When a Ga atom (bonded to 4 O; to 5 O without the defect; 3.13 Å from the defect) at an O vacancy (charge +2; the missing O was bonded to 1 In, 1 Ga and 2 Zn; nearest metals Zn at 1.8 Å, Zn at 1.8 Å, Ga at 2.7 Å, In at 3.0 Å and Zn at 3.0 Å) in InGaZnO4 quenched into the amorphous state at 3 K ps⁻¹ is calculated with r2SCAN (remark: such values missed their lab check; a learned potential made the glass; includes a lasting rearrangement of the glass), the nuclear quadrupole coupling constant C_Q of ⁷¹Ga is 20.0 MHz and the asymmetry parameter η of the electric field gradient tensor is 0.78.